unsupported (001) thin film of I41/amd anatase TiO2 with a thickness of 6 metal-atom layers, 2×2 slab model with a 57 Å² cross section, 3 HCl added to each of its two faces by r²SCAN on r²SCAN+rVV10 geometries (remark: not checked against measurements; these methods wrongly put other TiO2 phases below rutile) → ΔE vs. bulk rutile (P42/mnm) + free HCl at 0 K -23.9 meV per cation, energy of the parent bulk crystal relative to bulk rutile (P42/mnm) -42.5 meV per cation